Calculated properties

[HSE06-D3(BJ)//r2SCAN+rVV10] monoclinic HfO2(-111) hydroxylated to 2.3 OH/nm² at terminal sites and 2.3 OH/nm² at bridging sites, reaction Ru(tmm)(CO)3 → RuC7H6O3* (in which the surface's O-H bond parts; Ru(tmm)(CO)3 = tricarbonyl(trimethylenemethane)ruthenium), 1.31 nm² cell (remark: not checked against measurements): reaction energy with the products still adsorbed, referenced to the separated reactants = -0.99 eV
[optB88-vdW//r2SCAN+rVV10] TiN(100) (clean surface), reaction RuO4 → RuO3* + O* at a full inhibitor layer of methanethiol (bound by MeSH → CH3S* + ½ H2; 6.2 per nm²), 1.78 nm² cell (remark: not checked against measurements; includes a rearrangement of the surface): reaction energy with the products still adsorbed, referenced to the separated reactants = -4.58 eV
[rev-vdW-DF2//r2SCAN+rVV10] (101) surface of α-cristobalite SiO2 with 4.9 single Si-OH groups per nm², reaction Ru(PhEt)(Et-chd) → Ru(PhEt)* + Et-chd (with further changes of bonds; Ru(PhEt)(Et-chd) = (1-ethyl-1,4-cyclohexadiene)(ethylbenzene)ruthenium), 1.63 nm² cell (remark: not checked against measurements): reaction energy from the separated reactants to the separated products, with the surface annealed = 0.63 eV